{"compound": "Ni3Fe2", "system": "slab cut parallel to the (001) plane, about 13 Å thick ({110} on the underlying cubic axes), with Pd for the outermost Ni", "method": "GGA-PBE", "density of states within about 0.2 eV of the Fermi level [states/eV per atom]": 0.926, "spin polarisation near the Fermi level [%]": -69.96, "largest spin moment on one atom [μB]": 2.861}
{"compound": "β1-ZnNi (110) surface", "system": "11.5 Å film", "method": "GGA-PBE", "remark": "doubtful", "density of states within about 0.2 eV of the Fermi level [states/eV per atom]": 0.409}